Simulation summary

Compound, Case, Theory, Remark, Surface energy (mean of both faces) [J/m²], Energy relative to the bulk monoclinic (P21/c) phase [meV per cation], Energy of the crystal that it was cut from relative to the bulk monoclinic (P21/c) phase [meV per cation], Magnitude of the difference between its faces' vacuum levels [eV]
"slab model of the antipolar orthorhombic Pbca Hf0.5Zr0.5O2 (211) surface (free-standing, 5 cation layers)", "indexed on a 10.0 × 5.2 × 5.1 Å cell, Hf and Zr in alternate planes, in-plane lattice relaxed, with areas as cut, bare", r2SCAN+rVV10, not checked against measurements, 1.5, 447.2, 21.6, 0.06